{"compound": "zinc vanadium oxide ZnV2O4", "space_group": "Fd-3m", "system": "(100)-oriented surface", "method": "DFT (r2SCAN)", "surface energy [J/m2]": 1.4}
{"compound": "CdZn15Ge16As8P24", "space_group": "P1", "system": "(11-2) surface", "method": "DFT (r2SCAN)", "surface energy [J/m2]": 0.9}
{"compound": "Cu2ZnGeTe3S", "space_group": "P1", "system": "(101) surface", "method": "DFT (r2SCAN)", "surface energy [J/m2]": 0.4}
{"compound": "MAX-phase Zr2GaC", "system": "(0001)-oriented surface", "method": "DFT (r2SCAN)", "surface energy [J/m2]": 2.0}
{"compound": "Mn10Si3Sb3", "space_group": "P-62m", "system": "(0001) surface", "method": "DFT (r2SCAN)", "surface energy [J/m2]": 0.6}
{"compound": "intermetallic HfMoTc", "space_group": "Imma", "system": "(211)-oriented surface", "method": "DFT (r2SCAN)", "surface energy [J/m2]": 2.8}
{"compound": "Hg7Zn8SnS16", "space_group": "P1", "system": "(1-12) surface", "method": "DFT (r2SCAN)", "remark": "may be polar", "surface energy [J/m2]": 0.4}
{"compound": "yttrium rhenium boride YReB4", "space_group": "Pbam", "system": "(211)-oriented surface", "method": "r2SCAN+rVV10", "surface energy [J/m2]": 2.6}
{"compound": "PrCoSbH", "space_group": "P4/nmm", "system": "(101)-oriented surface", "method": "DFT (r2SCAN)", "surface energy [J/m2]": 1.0}
{"compound": "barium calcium titanium oxide BaCaTi2O6", "space_group": "Amm2", "system": "(011)-oriented surface", "method": "r2SCAN+rVV10", "remark": "may be polar", "surface energy [J/m2]": 1.6}
{"compound": "scandium zirconium nitride Sc2Zr3N4", "space_group": "P-3m1", "system": "(10-12)-oriented surface", "method": "DFT (r2SCAN)", "surface energy [J/m2]": 1.7}
{"compound": "intermetallic GdCo3Ga2", "space_group": "P6/mmm", "system": "(21-31)-oriented surface", "method": "DFT (r2SCAN)", "surface energy [J/m2]": 1.6}
{"compound": "LiGeTaO5", "space_group": "C2/c", "system": "(001)-oriented surface", "method": "DFT (r2SCAN)", "surface energy [J/m2]": 1.2}
{"compound": "sodium mercury oxide Na4HgO3", "space_group": "C2/c", "system": "(010)-oriented surface", "method": "DFT (r2SCAN)", "surface energy [J/m2]": 0.4}
{"compound": "tantalum vanadium carbide TaV3C", "space_group": "Pnma", "system": "(102)-oriented surface", "method": "DFT (r2SCAN)", "surface energy [J/m2]": 3.0}
{"compound": "ZnMn3Te4", "space_group": "P-43m", "system": "(100) surface", "method": "r2SCAN+rVV10", "surface energy [J/m2]": 0.5}